DFT results

We ran r²SCAN+rVV10 on ZrAsTe (Immm) and found that its energy of formation is -1.04 eV per atom.
When NiW2C2 (#25) is calculated with r²SCAN (remark: the magnetic order is undecided), the net moment is 0.06 μB per atom.
When CoY (#194) is calculated with r²SCAN (remark: not an altermagnet), the spin polarisation of a current along its best direction is 0.00 %, the largest altermagnetic splitting is 0.00 eV and the mean altermagnetic splitting is 0.000 eV.
We ran r²SCAN on CoMnP (#62) and found that its largest atomic moment is 3.15 μB, its size of the spin polarisation at Fermi level is 48 % and its lead of parallel spins over the best other order is 49 meV per magnetic atom.
We ran r²SCAN on the (01-11) surface of PbHg2F6 (P321) and found that its surface energy is 0.34 J/m².
When SnIn2O5 (#9) (spin-unpolarized) is calculated with r²SCAN, the energy of formation is -1.81 eV per atom.
We ran diffusion Monte Carlo on cohesion (with LDA's fixed nodes, against r²SCAN) on BaZrN2 (I-42d) and found that its correction by diffusion Monte Carlo to the cohesive energy is 0.01 eV per atom.
When Sn2La (#65) (spin-unpolarized) is calculated with r²SCAN, the volume is 29.7 Å³ per atom.
When HfInAg3O5 (#157) is calculated with r²SCAN+rVV10, the volume is 14.7 Å³ per atom.
We ran r²SCAN on Ba3Sn3N4 (C2) (no spin) and found that its density is 5.69 g/cm³, its cohesive energy is 3.98 eV/atom and its states at Fermi level is 0.031 per eV per atom.
When Sn2Nb2La (#63) (spin-unpolarized) is calculated with r²SCAN, the calculated band gap is 0.00 eV.
When BiGaZnSe (#156) (start: HSE06) is calculated with G0W0 from HSE06 with spin-orbit coupling, the margin of the class by G0W0 is 0.51 eV.
We ran r²SCAN+DMFT at 600 K with no U on the anions and a fixed double counting on NaCa6Mn7Te14 (P-3) (double counting: fixed, bands: r2scan, kelvin: 600) and found that its magnetic ions' share of the states at the poorer edge of the gap by DMFT, taken as 0 if there is no gap or a wide band sets it is 0.00 %.
When Fe3Ge (#139) is calculated with r²SCAN, the density is 8.18 g/cm³, the energy above competing phases is 48 meV/atom, the cohesive energy is 4.50 eV/atom and the states at Fermi level is 0.57 per eV per atom.
We ran r²SCAN on Fe6MoTi2(1 0 7) surface (#141) and found that its surface energy is 2.65 J/m².
We ran r²SCAN+rVV10 on InCd2AgS4 (#65) and found that its bulk modulus is 83 GPa.